Simulation summary

PET-MAD-S 1.6 (machine-learned potential) run on V5Sb4 (space group No. 87), tungsten on the vanadium site (12-fold site), 1 of 15 replaced finished: ΔE_sub = 0.29 eV
DFT-HSE06 run on rock-salt scandium nitride, rhodium on the scandium site, 1 of 27 replaced finished: ΔE_sub = 4.63 eV
DFT-PBEsol run on Pb3Zr2TiO9 (space group No. 156), neutral lithium at an interstitial site, 30-atom host supercell, chemical potentials taken from the elemental phases finished: E_f = 0.11 eV
SCAN+rVV10 run on Zr2GaSb3 (space group P-4m2), neutral Ga-on-Zr antisite, 24-atom cell finished: density of states N(E) averaged over approximately EF ± 0.4 eV = 0.472 states/eV per atom
DFT-HSE06 run on SrAu11Cu (space group No. 2), neutral copper on the gold site (next to 8 Au and 2 Cu), 26-atom host supercell, chemical potentials taken from the elemental phases (remark: doubtful: it includes the strain energy of another functional's geometry) finished: E_f = -0.06 eV
DFT-r2SCAN run on PtPdV6Si4 (space group No. 6) finished: density of states N(E) averaged over approximately EF ± 0.4 eV = 0.659 states/eV per atom
r²SCAN+rVV10 run on TiPt9Pd2 (space group No. 123), nickel on the palladium site, 1 of 4 replaced finished: ΔE_sub = 0.00 eV
PET-OMat-S (machine-learned potential) run on Pt5Pd7 (space group Cm), Cu substituting for Pd (site 4 of 7), 1 in 21 finished: ΔE_sub = -0.24 eV
SG4 run on WSi3C4 (space group Cm), (010) surface, 7.7 Å film finished: density of states N(E) averaged over approximately EF ± 0.2 eV = 0.281 states/eV per atom
DFT (LDA) run on Zr4Bi3 (space group I-43d), Cd substituting for Bi, 1 in 12 finished: density of states N(E) averaged over approximately EF ± 0.4 eV = 0.807 states/eV per atom
PET-OMat-S (machine-learned potential) run on Sc2Fe3Ir (space group No. 166), neutral scandium on the iridium site, 24-atom host supercell, chemical potentials taken from the elemental phases finished: E_f = 2.76 eV
r²SCAN+SOC run on Zr3Ta4C7 (space group No. 12), titanium on the zirconium site (site 1 of 2), 1 of 9 replaced (remark: doubtful: it includes the strain energy of another functional's geometry) finished: ΔE_sub = 0.29 eV
DFT-PBEsol run on LaRu2P2 (space group No. 139), (101) surface plane, 7.5 Å slab finished: density of states N(E) averaged over approximately EF ± 0.2 eV = 0.790 states/eV per atom
r²SCAN+D3(BJ) run on Al2Te2S3 (space group C2/m) finished: average distance d_avg from Te to the 3 nearest atoms = 2.670 Å
WC run on NbMoN (space group No. 156), (11-20) surface plane, 6.2 Å slab (remark: doubtful: it includes the strain energy of another functional's geometry) finished: E_surf = 2.56 J/m²
HISS run on Fe3Al2 (space group No. 43) finished: magnetic moment per atom = 1.53 Bohr magnetons per atom